Simulation summary

According to r2SCAN, IrPt8 (I4/mmm) has a site moments (Ir) of 0.25 μB.
At the r2SCAN level, AgPd₄Mn (Pmmm, orthorhombic) shows a field gradient Vzz (Mn) of 2.31 ×10²¹ V/m², a field gradient's asymmetry (Mn) of 0.41, a quadrupole coupling size (Mn) of 18.4 MHz, a highest NQR line (Mn) of 5.36 MHz, a field gradient Vzz (Ag) of 0.83 ×10²¹ V/m² and a field gradient's asymmetry (Ag) of 0.67.